Calculated properties

Within r2SCAN+rVV10, Cl$_4$Hf$_3$N$_2$Ti (space group Pm) is found to have a formation energy of -1.91 eV/atom. Within r2SCAN meta-GGA, YbCu2Si2 (space group I4/mmm) is found to have a formation energy of -0.54 eV/atom.